tetraarsenic triselenide (As4Se3) [R-3m], at 3 gigapascals / r2SCAN+D3(BJ) / ΔV/V_0: -6.894 %
ScInN2 [P-4m2] / DFT-PBEsol / highest phonon frequency at q = 0 for the cell used in the calculation: 622.5 cm-1 / mixing enthalpy with respect to F-43m InN and F-43m ScN: 6.144 meV per atom
BeAg2TiS4 [I-42m] / DFT-PBEsol (remark: without LO-TO splitting) / ω_max(Γ): 479 cm-1
TaNiCu2 [P4mm] / r2SCAN-L / N(E) within ~0.2 eV of E_F: 0.551 states/eV per atom / mean magnitude of the group velocity on the Fermi surface: 4.277 10⁵ m/s
Y2LuAuZn2 [P-3m1] / r2SCAN-L / average volume per atom: 22.3 Å^3/atom
aluminum antimonide (AlSb) [F-43m] / DFT-r2SCAN / highest phonon frequency at q = 0 for the cell used in the calculation: 314.1 cm-1
CrB-type scandium monosilicide [Cmcm], uniaxial [010] strain of -1% / DFT-r2SCAN (remark: without LO-TO splitting) / ω_max(Γ): 397 cm-1
CdHg2S2Se [Cmc21] / DFT-r2SCAN / lowest zone-center optical phonon frequency (negative if imaginary): 23.04 cm-1
Ca4YScSe6 [C2/m] / BEEF-vdW / formation energy from the elements: -1.89 eV atom⁻¹
Ru2Pt [P-62m] / DFT-PBEsol / 300 K lattice-scattering resistivity in the basal plane: 25.50 uOhm cm / e-ph resistivity at 300 K (I ∥ c): 18.86 uOhm cm / dimensionless electron–phonon coupling λ_el-ph: 0.633 / electron mean free path (EMFP) at 300 K: 3.152 nm
TiTa4 [R-3m] / DFT-PBEsol / average volume per atom: 17.4 Å^3/atom
InPS3Se [P1] / DFT-r2SCAN / lowest zone-center optical phonon frequency (negative if imaginary): 64.37 cm-1 / mean clamped-ion dielectric constant: 5.400 / directionally averaged long-wavelength refractive index: 2.324
WPd3 [I4/mmm], uniaxial [110] strain of -1% / EAM (force field) / strain energy: 0.556 meV per atom / σ_uniaxial (tensile > 0): -1.149 GPa
Rb2PdF5 [P4/mmm], (100)-plane biaxial strain: +1.2% / SevenNet-l3i5 (machine-learned potential) / average volume per atom: 21.1 Å^3/atom
LiSO3F [C2/m] / DFT-PBEsol / computed min. direct gap: 6.046 eV
Be2Hg2STe3 [Pmm2], -2% biaxial strain in the (001) plane / DFT-PBEsol (remark: doubtful: the gap is so narrow that the bands may be crossed or inverted) / computed E_gap: 0.14 eV